DFT results

1. YMn2BC (Cm): r2SCAN meta-GGA resistivity times mean free path along worst axis 79.9 ×10⁻¹⁶ Ω m², spin polarisation of current 61 %
2. lanthanum ytterbium sulfide (LaYbS3) (Cmcm): r2SCAN meta-GGA log moment slope with log volume -0.41, hydrostatic bulk modulus 72.4 GPa
3. MgMnRu2 (P4/mmm): r2SCAN meta-GGA absorption of a small sphere in water (400 to 700 nm) 13 μm²/μm³, absorption of a small sphere in water (700 to 1350 nm) 3.7 μm²/μm³
4. clathrate-I Sr4Si23: r2SCAN meta-GGA states at the Fermi level per eV per atom of its element (Sr 4d) 0.56, states at the Fermi level per eV per atom of its element (Si 3p) 0.27
5. K2CrBr4 (P4/mmm): r2SCAN+U+rVV10 field gradient Vzz (K) 0.108 ×10²¹ V/m², field gradient's asymmetry (K) 0.54, quadrupole coupling size (K) 0.157 MHz, highest NQR line (K) 0.082 MHz, field gradient Vzz (Cr) 1.63 ×10²¹ V/m², field gradient's asymmetry (Cr) 0.00
6. Sr2Pd6P3 (P-62m): r2SCAN meta-GGA mean interband ε2 from 800 to 2500 nm 29
7. Ti-Cu-Ga compound Ti2CuGa3 (Cm): r2SCAN meta-GGA mean Bader basin volume (Ti) 11.4 Å³, mean Bader basin volume (Cu) 15.1 Å³, mean Bader basin volume (Ga) 17.1 Å³
8. tin ruthenium sulfide (SnRuS) (P21/c): r2SCAN meta-GGA elastic constant (C44) 45.3 GPa, elastic constant (C55) 46.9 GPa, elastic constant (C66) 56.2 GPa, elastic constant (C15) 16.1 GPa, elastic constant (C25) -23.7 GPa, elastic constant (C35) 1.6 GPa